Calculated properties

O vacancy decorated with 2 H atoms near the amorphous HfO2/amorphous SiO2 interface, a-HfO2 side of interface 1, d = 5.5 Å
functional: r²SCAN
remark: one site in one model; not checked against measurements
E_b (positive = bound) vs. 2 isolated interstitial H atoms 3.8 Å into a-HfO2, E_F at the CBM of a-HfO2: 0.00 eV